DFT results

Ni3MnSc2 (space group R-3m) by DFT-r2SCAN => mean specific surface energy of the Wulff polyhedron 1.905 J/m^2, flatness of the Wulff construction 1.01, elongation ratio of the Wulff shape 1, sphericity Ψ of the equilibrium particle shape 0.98, nanoparticle formation energy (size 5 nm) -0.228 eV atom⁻¹
Sc6CoCu5 (space group Immm) by DFT-r2SCAN => magnetic moment per atom 0.00 μB per atom
Ba3SnO4 (space group Pnma) by DFT-r2SCAN => heat of formation -2.46 eV atom⁻¹
NiAs-type magnesium telluride, Co on the Mg site by r2SCAN+rVV10, against HSE06's band edges => acceptor energy level E_A measured from the top of the valence band 1.06 eV, distance of the deepest charge transition level from the closer band edge 0.45 eV
Zr2Si (space group I4/mcm), (112) surface by DFT-r2SCAN => E_vac − E_F 3.29 eV
silicon monotelluride (space group P-3m1) by r2SCAN+rVV10 => cell volume per atom 27.3 Å³ per atom
In9Rh4Y11 (space group Cmmm) by DFT-r2SCAN => density 6.91 g/cm3, energy above the convex hull of competing phases -7 meV/atom, crystal binding energy relative to isolated atoms 4.47 eV atom⁻¹, total DOS at the Fermi energy 0.50 per eV per atom
Hf6GaN4 (space group Cmcm) by DFT-r2SCAN => cell volume per atom 13.7 Å³ per atom
OsZnBa2O6 (space group Fm-3m), neutral O vacancy defect, at the O-rich extreme by DFT-r2SCAN => E_f 3.16 eV
Pd15ThY4 (space group P4/mmm) by DFT-r2SCAN => heat of formation -0.91 eV atom⁻¹
InTa7O19 (space group P-6c2) by DFT-r2SCAN => shear modulus of elasticity 47 GPa, elastic modulus (E) 131 GPa
Nb3Te (210) (space group Pm-3n) by DFT (LDA) => surface energy γ 2.16 J/m^2
CuTaGe24Si32P6 (space group P1) by DFT-r2SCAN => incompressibility 84 GPa
Ti3ON (space group R3c), (11-26) surface by DFT (LDA) => surface energy γ 2.53 J/m^2
Ga3Ho (0001) (space group P6_3/mmc) by DFT-r2SCAN => surface energy γ 1.00 J/m^2
dolomite-type barium titanium borate by DFT-HSE06 => computed band-gap energy 4.34 eV
Zr3Si (310) (space group P4_2/n) by DFT-PBEsol => surface energy γ 2.06 J/m^2
Ir2MgP2 (space group P3_221) by DFT-r2SCAN => magnetic moment per atom 0.00 μB per atom
GaCu3Dy4 (space group Im-3m) by DFT-r2SCAN => shear modulus of elasticity 42 GPa, elastic modulus (E) 107 GPa
AlGa2Sb3 (space group I-4m2) by DFT-r2SCAN => density 5.07 g/cm3, energy above the convex hull of competing phases 3 meV/atom, crystal binding energy relative to isolated atoms 3.06 eV atom⁻¹
Ti4N (space group Pm-3m) by DFT-r2SCAN => density 4.74 g/cm3, crystal binding energy relative to isolated atoms 5.52 eV atom⁻¹, total DOS at the Fermi energy 0.641 per eV per atom
Ag24SbP7Se32 (space group Cm) by HSEsol => magnetic moment per atom 0.00 μB per atom
HfSnSe (space group P4/nmm), (111) surface by DFT-r2SCAN => surface energy γ 0.50 J/m^2
NiZr3P2 (space group Pnma) by DFT-r2SCAN => elongation ratio of the Wulff shape 1.04, flatness of the Wulff construction 1.07, percentage area of the main crystallographic form in the equilibrium habit 33 %, mean specific surface energy of the Wulff polyhedron 1.823 J/m^2, nanoparticle formation energy (size 5 nm) -0.999 eV atom⁻¹, sphericity Ψ of the equilibrium particle shape 0.94